Computed values

At the RPBE//r2SCAN+rVV10 level, the etch step (*Si)2(*SiF)SiF + HF(g) → (*Si)2SiF2 + *SiHF (HF breaking the Si-Si dimer bond; biaxially strained by -2%) on (2×1) Si(100) with one fluorine atom chemisorbed on each atom of the surface dimers (1.14 nm² cell) (remark: r2SCAN+rVV10 missed its lab check on barriers) shows an activation barrier (from the adsorbed state) of 1.49 eV, a transition-state energy (relative to the separated reactants) of 1.53 eV, a reverse barrier of 2.30 eV and an overall barrier (largest rise from any state to a later one) of 1.53 eV.
According to HSE06-D3(BJ)//r2SCAN+rVV10, the etch step (*NH)SiF3 + HF(g) + H2O(g) → *NH2 + H2O(g) + SiF4(g) (HF breaking the last Si-N back bond, with H2O as the proton's relay) on α-cristobalite SiO$_2$(101) surface with 4.9 single silanols/nm² (1.63 nm² cell) (remark: r2SCAN+rVV10 missed its lab check on barriers; a lower path may exist) has an activation barrier (from the adsorbed state) of 0.95 eV, a transition-state energy (relative to the separated reactants) of -0.33 eV, a reverse barrier (from an intermediate) of 1.06 eV and an overall barrier (largest rise from any state to a later one, desorption included) of 0.95 eV.